Calculated properties

| Crystal | Symmetry | Functional | Result |
|---|---|---|---|
| KUNbO6 | Pnma | r²SCAN | minimum U–O interatomic distance 1.81 Å; minimum Nb–O interatomic distance 1.95 Å; minimum K–O interatomic distance 2.63 Å |
| Ca2YbRuO6 | P21/c | r²SCAN | minimum Ru–O interatomic distance 1.95 Å; minimum Yb–O interatomic distance 2.18 Å; minimum Ca–O interatomic distance 2.33 Å |
| Y8SiTe3Se3 | R-3m | r2SCAN+rVV10 | minimum Y–Si interatomic distance 2.81 Å; minimum Y–Se interatomic distance 2.83 Å; minimum Y–Te interatomic distance 3.06 Å |
| Cu7Zn2Al2 | Imm2 | r²SCAN | Cu–Cu nearest-neighbor distance 2.41 Å; minimum Cu–Al interatomic distance 2.43 Å; minimum Cu–Zn interatomic distance 2.45 Å |
| K2LiLaBr6 | P21/c | r2SCAN+rVV10 | minimum Li–Br interatomic distance 2.72 Å; minimum La–Br interatomic distance 2.92 Å; minimum K–Br interatomic distance 3.26 Å |
| Mn6(P3O10)(P2O7)2 | P21/m | r2SCAN+U | minimum P–O interatomic distance 1.49 Å; minimum Mn–O interatomic distance 2.03 Å |
| Y2SnSe4 | Cmcm | r2SCAN+rVV10 | minimum Y–Se interatomic distance 2.81 Å; minimum Sn–Se interatomic distance 2.83 Å |
| Ba2Ni4InSn | P-3m1 | r²SCAN | minimum Ni–In interatomic distance 2.56 Å; minimum Ni–Sn interatomic distance 2.56 Å; minimum Ba–Ni interatomic distance 2.99 Å |
| Sr2O(SO4) | C2/m | r²SCAN | minimum S–O interatomic distance 1.47 Å; minimum Sr–O interatomic distance 2.27 Å |
| Cs2RbWF6 | Fm-3m | r2SCAN+U | minimum W–F interatomic distance 2.08 Å; minimum Rb–F interatomic distance 2.64 Å; minimum Cs–F interatomic distance 3.35 Å |
| Na4IrSbO6 | C2 | r²SCAN | minimum Sb–O interatomic distance 2.03 Å; minimum Ir–O interatomic distance 2.10 Å; minimum Na–O interatomic distance 2.27 Å |
| C9H8N2O6 | P-1 | r2SCAN+rVV10 | minimum H–O interatomic distance 0.99 Å; minimum H–N interatomic distance 1.02 Å; minimum C–H interatomic distance 1.08 Å; minimum O–N interatomic distance 1.22 Å; minimum C–O interatomic distance 1.23 Å; C–C nearest-neighbor distance 1.38 Å |
| Cu2Cd3P10 | R3m | r²SCAN | P–P nearest-neighbor distance 2.19 Å; minimum Cu–P interatomic distance 2.30 Å; minimum Cd–P interatomic distance 2.56 Å |
| Hf2Ni2InSb | I-42d | r²SCAN | minimum Ni–Sb interatomic distance 2.59 Å; minimum Hf–Ni interatomic distance 2.63 Å; minimum Ni–In interatomic distance 2.67 Å |
| YbCo3P2 | Pmmn | r²SCAN | minimum Co–P interatomic distance 2.16 Å; minimum Yb–P interatomic distance 2.77 Å; minimum Yb–Co interatomic distance 2.81 Å |
| ScAl2Si | I4/mmm | r²SCAN | Al–Al nearest-neighbor distance 2.72 Å; minimum Sc–Si interatomic distance 2.72 Å |
| Fe3Rh4 | I4/mmm | r²SCAN | minimum Fe–Rh interatomic distance 2.53 Å |
| Tl6VBr8 | Fm-3m | r2SCAN+U+rVV10 | minimum V–Br interatomic distance 2.70 Å; minimum Tl–Br interatomic distance 3.26 Å |
| Sr3Sb | Pnma | r2SCAN+rVV10 | minimum Sr–Sb interatomic distance 3.34 Å |
| Y3Mg2Zn | P4/mmm | r²SCAN | minimum Y–Zn interatomic distance 3.10 Å; minimum Y–Mg interatomic distance 3.28 Å |
| SrNiIr2Ga4 | R-3m | r²SCAN | minimum Ni–Ga interatomic distance 2.50 Å; minimum Ir–Ga interatomic distance 2.55 Å; minimum Sr–Ga interatomic distance 3.19 Å |
| CaCu2Al3 | Cmcm | r²SCAN | minimum Cu–Al interatomic distance 2.45 Å; minimum Ca–Al interatomic distance 3.24 Å |
| LaPuZn2As2O2 | P4mm | r²SCAN | minimum Pu–O interatomic distance 2.33 Å; minimum La–O interatomic distance 2.38 Å; minimum Zn–As interatomic distance 2.55 Å |
| C5H6O6U | P21/c | r2SCAN+rVV10 | minimum H–C interatomic distance 1.09 Å; minimum C–O interatomic distance 1.25 Å; minimum U–O interatomic distance 1.77 Å |